First-principles data

RbBi3O5 (P2_1/c) by r2SCAN → net spin moment 0.0 μB per atom
Ac2GaAlO6 (P4/mmm), (102) surface by r2SCAN → E_surf 1.4 J/m^2
Mo17TcS36 (Amm2) by HSE06+D3 → cell volume per atom 17 Å^3/atom
AlF2 (Imma), face: (0 1 0) by r2SCAN (remark: with most of the surface rearranged) → Wulff-shape surface energy Σγ_hkl A_hkl/ΣA_hkl 0.87 J/m^2, Wulff area fraction of the main facet family 25 %, flatness of the Wulff polyhedron 1.06, elongation of the equilibrium morphology 1.07, Wulff crystal sphericity 0.95, 5 nm particle formation energy -3.157 eV per atom
Bi2SiO4S (Pca2_1) by HSE06 → net spin moment 0.0 μB per atom
EuAg12Cd5Sn5SiTe12Se12 (C2) by r²SCAN+rVV10 → bulk modulus K 42 GPa
Sc3CoGa2 (P4/mmm) by r2SCAN → net spin moment 0.0 μB per atom
Sc3V6C8 (P-31m) by r2SCAN → crystal density 4.92 g cm⁻³, energy relative to competing phases -16 meV per atom, cohesive energy per atom 6.62 eV per atom, total DOS at the Fermi energy 0.16 per eV per atom
ScZr3N3 (Pm-3m) by r2SCAN → calculated band gap E_g 0.0 eV
PbNiO3 (R3c) by r²SCAN+U → calculated band gap volume deformation potential 0.51 eV, dE_g/dP -3.5 meV per GPa, calculated direct-gap volume deformation potential a_V 0.07 eV, magnetic moment increase Δμ/μ under 1% tensile volumetric strain 0.10 %
In32As2Te15S31 (Cm), non-spin-polarized by HSEsol → enthalpy of formation -0.5 eV per atom
PdSeS (P2_1) by HSE06 with spin-orbit coupling → difference between the direct and fundamental band gaps (HSE06+SOC) 0.27 eV, HSE06 energy gap without minus with spin-orbit interaction 0.02 eV
LaNi8P2 (C2/m) by r2SCAN → net spin moment 0.0 μB per atom
AuScO2 (P6_3/mmc) by r2SCAN → calculated direct band gap 2.40 eV
LiGdHg7Cd7Te8Se8 (P1) by r²SCAN+rVV10 (remark: the magnetic order is undecided) → largest atom-resolved magnetic moment 7.01 Bohr magnetons, magnetisation μ_0M 0.08 T, energetic preference for ferromagnetism over the lowest-lying alternative ordering 0.0 meV per magnetic atom
CaZn2MnN16H32Cl8 (P2/m) by r²SCAN+rVV10 → crystal density 2.19 g cm⁻³, energy relative to competing phases 155 meV per atom